Simulation summary

PBEsol ΔSCF on r2SCAN+rVV10 geometries run on (101) face of alpha-cristobalite SiO2 carrying 4.9 hydroxyls per square nanometre as single silanols, C atom (in C7H9Mn; bonded to H, 2 C and Mn; one of 4 alike) of the adsorbed product of the step O-H* + Mn(EtCp)2 → O-Mn(EtCp)* + EtCpH, θ = 0.61 nm⁻² (remark: its lab check passed, but had no case like this; the product may have lower forms) finished: core-level C 1s binding energy (from the vacuum level of the adsorbate-free surface, calibrated to one measured line) = 289.53 eV
PBEsol ΔSCF on r2SCAN+rVV10 geometries run on hydroxylated ZnO(10-10) surface of wurtzite with 3.0 terminal OH, 3.0 bridging OH and 3.0 H2O molecules per nm², C atom (in C4H12NSi; bonded to 2 H, N and C; one of 2 alike) of the adsorbed product of the step O-H* + SiH2(NEt2)2 → O-SiH2(NEt2)* + HNEt2, θ = 0.75 nm⁻² (remark: its lab check passed, but had no case like this; the product may have lower forms) finished: core-level C 1s binding energy (from the vacuum level of the adsorbate-free surface, calibrated to one measured line) = 290.03 eV